Zn₂Hg₂Se₃Te (space group Cm, monoclinic), under biaxial strain of +1.2% in the (001) plane by r2SCAN meta-GGA => longest center-to-vertex distance in the Se coordination polyhedron 2.693 Å, lattice strain Δd/d0 of the (001) planes -1.401 %
Sc2Se2Te (space group Immm), +1.5% biaxial strain in the (100) plane by r2SCAN meta-GGA => longest center-to-vertex distance in the Se coordination polyhedron 2.744 Å, lattice strain Δd/d0 of the (100) planes -0.704 %
selenium (Se) (space group C2/m, monoclinic), 2 GPa by rVV10 => longest center-to-vertex distance in the Se coordination polyhedron 2.376 Å, ΔV/V0 -9.182 %
scandium(III) selenide (Sc₂Se₃) (space group Pnma, orthorhombic) by HSE06 hybrid DFT => longest center-to-vertex distance in the Se coordination polyhedron 3.089 Å
Pb₃SeTe₂ (space group Immm, orthorhombic), under biaxial strain of -1% in the (001) plane by HSE06 hybrid DFT => longest center-to-vertex distance in the Se coordination polyhedron 3.178 Å, lattice strain Δd/d0 of the (001) planes 0.666 %
α-germanium selenide, -1% uniaxial deformation along [010] by r2SCAN+rVV10 => longest center-to-vertex distance in the Se coordination polyhedron 2.559 Å, average strain perpendicular to the loading direction 0.510 %
SiSSe (space group Ima2, orthorhombic) by HSE06+D3 => longest center-to-vertex distance in the Se coordination polyhedron 2.268 Å
Hg₄Mg₂Se₅S (space group Cm, monoclinic), under biaxial strain of -0.75% in the (100) plane by HSE06 hybrid DFT => longest center-to-vertex distance in the Se coordination polyhedron 2.678 Å, lattice strain Δd/d0 of the (100) planes 0.788 %
CuAg3Si2Se6 (space group P1), at 1 GPa by HSE06 hybrid DFT => longest center-to-vertex distance in the Se coordination polyhedron 2.707 Å, ΔV/V0 -1.873 %
TeSe₂ (space group C2/m, monoclinic), under biaxial strain of -4.5% in the (100) plane by rev-vdW-DF2 => longest center-to-vertex distance in the Se coordination polyhedron 2.414 Å
Mg2Cd3S4Se (space group Imm2), +1.5% biaxial strain in the (001) plane by r2SCAN meta-GGA => longest center-to-vertex distance in the Se coordination polyhedron 2.641 Å, lattice strain Δd/d0 of the (001) planes -2.302 %
Sc3Sb2Se (space group Immm), -3.6% uniaxial strain along [100] by r2SCAN meta-GGA => longest center-to-vertex distance in the Se coordination polyhedron 2.893 Å, average strain perpendicular to the loading direction 1.010 %